DFT results

AlB2-type NbB2 [P6/mmm], (10-11) surface
functional: DFT-r2SCAN
WF: 4.36 eV
lab value: NbB2 (P6/mmm): work function = 3.65 eV (thermionic emission)